DFT results

tetragonal Mg₅Y₃ [I4/mmm, No. 139]
functional: DFT-PBEsol
cell volume per atom: 25.4 Å³/atom

triclinic Ti₂Co₃NiSiGe₃ [P1, No. 1]
functional: MACE-MPA-0 (machine-learned potential)
cell volume per atom: 13.8 Å³/atom